Calculated properties

* AsP5 (space group Cm), at 600 kelvin: r2SCAN+rVV10 lattice contribution to the thermal conductivity along a within one grain of size 100 nm 1.0 W m-1 K-1, lattice contribution to the thermal conductivity along b within one grain of size 100 nm 16 W m-1 K-1, lattice thermal conductivity along the c axis within a single 100 nm grain 1.8 W m-1 K-1
* ZnInRhO4 (space group Imma), at 300 K: r2SCAN meta-GGA lattice contribution to the thermal conductivity along a within one grain of size 100 nm 11 W m-1 K-1, lattice contribution to the thermal conductivity along b within one grain of size 100 nm 9.3 W m-1 K-1, lattice thermal conductivity along the c axis within a single 100 nm grain 8.3 W m-1 K-1
* MgGa2GeN4 (space group I-42m), at 600 K: r2SCAN meta-GGA lattice contribution to the thermal conductivity along a within one grain of size 100 nm 17 W m-1 K-1, lattice contribution to the thermal conductivity along b within one grain of size 100 nm 17 W m-1 K-1, lattice thermal conductivity along the c axis within a single 100 nm grain 18 W m-1 K-1
* Mg5Ni3O8 (space group R-3m), at 600 kelvin: r2SCAN+U lattice contribution to the thermal conductivity along a within one grain of size 100 nm 8.2 W m-1 K-1, lattice contribution to the thermal conductivity along b within one grain of size 100 nm 8.2 W m-1 K-1, lattice thermal conductivity along the c axis within a single 100 nm grain 6.8 W m-1 K-1
* Ba3P14 (space group P21/c), at 600 kelvin: r2SCAN meta-GGA lattice contribution to the thermal conductivity along a within one grain of size 100 nm 0.49 W m-1 K-1, lattice contribution to the thermal conductivity along b within one grain of size 100 nm 0.39 W m-1 K-1, lattice thermal conductivity along the c axis within a single 100 nm grain 0.42 W m-1 K-1
* ZrGeSe3S (space group Cmc21), at 600 kelvin: r2SCAN+rVV10 lattice contribution to the thermal conductivity along a within one grain of size 100 nm 5.8 W m-1 K-1, lattice contribution to the thermal conductivity along b within one grain of size 100 nm 0.39 W m-1 K-1, lattice thermal conductivity along the c axis within a single 100 nm grain 1.4 W m-1 K-1
* Sr3Pd2O6 (space group C2/c), at 300 K: r2SCAN meta-GGA lattice contribution to the thermal conductivity along a within one grain of size 100 nm 4.0 W m-1 K-1, lattice contribution to the thermal conductivity along b within one grain of size 100 nm 2.6 W m-1 K-1, lattice thermal conductivity along the c axis within a single 100 nm grain 4.2 W m-1 K-1
* LaSiF7 (space group P21/c), at 300 kelvin: r2SCAN meta-GGA lattice contribution to the thermal conductivity along a within one grain of size 100 nm 1.4 W m-1 K-1, lattice contribution to the thermal conductivity along b within one grain of size 100 nm 1.5 W m-1 K-1, lattice thermal conductivity along the c axis within a single 100 nm grain 1.6 W m-1 K-1
* Gd2SCl4 (space group C2/c), at 300 kelvin: r2SCAN meta-GGA lattice contribution to the thermal conductivity along a within one grain of size 100 nm 0.73 W m-1 K-1, lattice contribution to the thermal conductivity along b within one grain of size 100 nm 0.76 W m-1 K-1, lattice thermal conductivity along the c axis within a single 100 nm grain 1.1 W m-1 K-1
* ordered CuGaTe1.5Se0.5 (space group C2), at 300 kelvin: r2SCAN+rVV10 lattice contribution to the thermal conductivity along a within one grain of size 100 nm 4.3 W m-1 K-1, lattice contribution to the thermal conductivity along b within one grain of size 100 nm 4.4 W m-1 K-1, lattice thermal conductivity along the c axis within a single 100 nm grain 4.4 W m-1 K-1
* K2AuP (space group Cmcm), at 300 kelvin: r2SCAN+rVV10 lattice contribution to the thermal conductivity along a within one grain of size 100 nm 1.3 W m-1 K-1, lattice contribution to the thermal conductivity along b within one grain of size 100 nm 0.99 W m-1 K-1, lattice thermal conductivity along the c axis within a single 100 nm grain 1.2 W m-1 K-1
* Ca2(BO3)Cl (space group P21/c), at 300 kelvin: r2SCAN meta-GGA lattice contribution to the thermal conductivity along a within one grain of size 100 nm 3.2 W m-1 K-1, lattice contribution to the thermal conductivity along b within one grain of size 100 nm 3.0 W m-1 K-1, lattice thermal conductivity along the c axis within a single 100 nm grain 2.4 W m-1 K-1
* ordered ZnSe0.5S0.5 (space group R3m), at 600 kelvin: r2SCAN meta-GGA lattice contribution to the thermal conductivity along a within one grain of size 100 nm 4.2 W m-1 K-1, lattice contribution to the thermal conductivity along b within one grain of size 100 nm 4.2 W m-1 K-1, lattice thermal conductivity along the c axis within a single 100 nm grain 3.7 W m-1 K-1
* Ta2Co2AlSb (space group I-42d), at 300 kelvin: r2SCAN meta-GGA lattice contribution to the thermal conductivity along a within one grain of size 100 nm 9.2 W m-1 K-1, lattice contribution to the thermal conductivity along b within one grain of size 100 nm 9.2 W m-1 K-1, lattice thermal conductivity along the c axis within a single 100 nm grain 7.0 W m-1 K-1
* rhodium(III) fluoride (space group R-3c), at 600 kelvin: r2SCAN meta-GGA lattice contribution to the thermal conductivity along a within one grain of size 100 nm 7.2 W m-1 K-1, lattice contribution to the thermal conductivity along b within one grain of size 100 nm 7.2 W m-1 K-1, lattice thermal conductivity along the c axis within a single 100 nm grain 11 W m-1 K-1
* Ba3SeS2 (space group Immm), at 300 kelvin: r2SCAN+rVV10 lattice contribution to the thermal conductivity along a within one grain of size 100 nm 3.2 W m-1 K-1, lattice contribution to the thermal conductivity along b within one grain of size 100 nm 3.1 W m-1 K-1, lattice thermal conductivity along the c axis within a single 100 nm grain 2.7 W m-1 K-1
* SrCo2O4 (space group P21/m), at 300 kelvin: r2SCAN+U lattice contribution to the thermal conductivity along a within one grain of size 100 nm 21 W m-1 K-1, lattice contribution to the thermal conductivity along b within one grain of size 100 nm 14 W m-1 K-1, lattice thermal conductivity along the c axis within a single 100 nm grain 5.7 W m-1 K-1
* AgAl5Te8 (space group P-42m), at 600 kelvin: r2SCAN+rVV10 lattice contribution to the thermal conductivity along a within one grain of size 100 nm 1.3 W m-1 K-1, lattice contribution to the thermal conductivity along b within one grain of size 100 nm 1.3 W m-1 K-1, lattice thermal conductivity along the c axis within a single 100 nm grain 0.38 W m-1 K-1
* alpha-MgH2 (space group P42/mnm), at 600 K: r2SCAN meta-GGA lattice contribution to the thermal conductivity along a within one grain of size 100 nm 9.9 W m-1 K-1, lattice contribution to the thermal conductivity along b within one grain of size 100 nm 9.9 W m-1 K-1, lattice thermal conductivity along the c axis within a single 100 nm grain 15 W m-1 K-1
* trilithium tantalate (space group P2/c), at 300 kelvin: r2SCAN meta-GGA lattice contribution to the thermal conductivity along a within one grain of size 100 nm 1.9 W m-1 K-1, lattice contribution to the thermal conductivity along b within one grain of size 100 nm 2.0 W m-1 K-1, lattice thermal conductivity along the c axis within a single 100 nm grain 2.3 W m-1 K-1
* MgO (space group P63mc), at 600 K: r2SCAN meta-GGA lattice contribution to the thermal conductivity along a within one grain of size 100 nm 32 W m-1 K-1, lattice contribution to the thermal conductivity along b within one grain of size 100 nm 32 W m-1 K-1, lattice thermal conductivity along the c axis within a single 100 nm grain 26 W m-1 K-1
* Mn3TiO8 (space group P63mc), at 600 kelvin: r2SCAN+U lattice contribution to the thermal conductivity along a within one grain of size 100 nm 6.8 W m-1 K-1, lattice contribution to the thermal conductivity along b within one grain of size 100 nm 6.8 W m-1 K-1, lattice thermal conductivity along the c axis within a single 100 nm grain 4.2 W m-1 K-1
* Ba3WO6 (space group R-3), at 600 K: r2SCAN meta-GGA lattice contribution to the thermal conductivity along a within one grain of size 100 nm 1.4 W m-1 K-1, lattice contribution to the thermal conductivity along b within one grain of size 100 nm 1.4 W m-1 K-1, lattice thermal conductivity along the c axis within a single 100 nm grain 1.2 W m-1 K-1
* Ga2Se2S (space group I41md), at 300 kelvin: r2SCAN+rVV10 lattice contribution to the thermal conductivity along a within one grain of size 100 nm 1.9 W m-1 K-1, lattice contribution to the thermal conductivity along b within one grain of size 100 nm 1.9 W m-1 K-1, lattice thermal conductivity along the c axis within a single 100 nm grain 1.2 W m-1 K-1
* CaTaSbO6 (space group P-31c), at 300 kelvin: r2SCAN meta-GGA lattice contribution to the thermal conductivity along a within one grain of size 100 nm 5.2 W m-1 K-1, lattice contribution to the thermal conductivity along b within one grain of size 100 nm 5.2 W m-1 K-1, lattice thermal conductivity along the c axis within a single 100 nm grain 2.2 W m-1 K-1
* Ba4YbRu3O12 (space group Cm), at 300 kelvin: r2SCAN meta-GGA lattice contribution to the thermal conductivity along a within one grain of size 100 nm 1.8 W m-1 K-1, lattice contribution to the thermal conductivity along b within one grain of size 100 nm 1.7 W m-1 K-1, lattice thermal conductivity along the c axis within a single 100 nm grain 1.7 W m-1 K-1
* lithium borocarbide (space group P63/mmc), at 600 kelvin: r2SCAN meta-GGA lattice contribution to the thermal conductivity along a within one grain of size 100 nm 56 W m-1 K-1, lattice contribution to the thermal conductivity along b within one grain of size 100 nm 56 W m-1 K-1, lattice thermal conductivity along the c axis within a single 100 nm grain 8.8 W m-1 K-1
* Al5As3Se3 (space group Pmm2), at 300 kelvin: r2SCAN meta-GGA lattice contribution to the thermal conductivity along a within one grain of size 100 nm 13 W m-1 K-1, lattice contribution to the thermal conductivity along b within one grain of size 100 nm 4.4 W m-1 K-1, lattice thermal conductivity along the c axis within a single 100 nm grain 6.3 W m-1 K-1
* palladous sulfate (space group P42/m), at 300 kelvin: r2SCAN meta-GGA lattice contribution to the thermal conductivity along a within one grain of size 100 nm 8.6 W m-1 K-1, lattice contribution to the thermal conductivity along b within one grain of size 100 nm 8.6 W m-1 K-1, lattice thermal conductivity along the c axis within a single 100 nm grain 9.5 W m-1 K-1
* zinc indate (space group Pnma), at 300 kelvin: r2SCAN meta-GGA lattice contribution to the thermal conductivity along a within one grain of size 100 nm 3.5 W m-1 K-1, lattice contribution to the thermal conductivity along b within one grain of size 100 nm 6.9 W m-1 K-1, lattice thermal conductivity along the c axis within a single 100 nm grain 2.5 W m-1 K-1
* Li2CeP2 (space group P-3m1), at 300 kelvin: r2SCAN meta-GGA lattice contribution to the thermal conductivity along a within one grain of size 100 nm 6.6 W m-1 K-1, lattice contribution to the thermal conductivity along b within one grain of size 100 nm 6.6 W m-1 K-1, lattice thermal conductivity along the c axis within a single 100 nm grain 2.6 W m-1 K-1
* CuCrHfS4 (space group Cm), at 300 kelvin: r2SCAN meta-GGA lattice contribution to the thermal conductivity along a within one grain of size 100 nm 1.2 W m-1 K-1, lattice contribution to the thermal conductivity along b within one grain of size 100 nm 3.7 W m-1 K-1, lattice thermal conductivity along the c axis within a single 100 nm grain 2.0 W m-1 K-1